Simulation summary

We ran PET-OMat-S (machine-learned potential) on a (001)-oriented surface of chromium disilicide (CrSi2) (space group Fddd) (10.5 Å thick) and found that its surface energy σ is 1.5 J/m^2.

We ran vdW-DF2 on carbon incorporated on the oxygen sublattice (C_{O}) (site 4 of 5) in CaGe2O5 (space group P-1) (5% C-doped) and found that its M_tot per cell is 2 μ_B and its largest atomic spin magnetic moment is 1.542 μ_B.

We ran DFT (LDA) on the (110) Ir4RhAl5 surface (space group P4/mmm) (4.2 Å thick) and found that its DOS near E_F (about ±0.2 eV) is 0.691 states/eV per atom.

We ran SevenNet-0 (machine-learned potential) on phosphorus incorporated on the selenium sublattice (P_{Se}) (site 2 of 2) in LaLuCu2O2Se2 (space group P4mm) (1 out of 8) and found that its substitution energy E_sub is 0.9 eV.

We ran DFT-r2SCAN on the (100) CaNiPN surface (space group P4/nmm) (7.2 Å thick) and found that its vacuum work function is 3.2 eV.

When the (10-10) YGa3Al2 surface (space group P-3m1) (7.8 Å thick) is calculated with DFT-HSE06 (remark: doubtful: it includes the strain energy of another functional's geometry), the surface energy σ is 1.0 J/m^2.

We ran DFT-HSE06 on the (100) Ag2CuSbSe4 surface (space group I-42m) (14.3 Å thick) (remark: doubtful: it includes the strain energy of another functional's geometry) and found that its surface energy σ is 0.5 J/m^2.

When ordered InAs0.875Sb0.125 (space group P-4m2) is calculated with DFT-r2SCAN, the unit-cell edge length a is 8.729 Å and the lattice parameter c is 6.158 Å.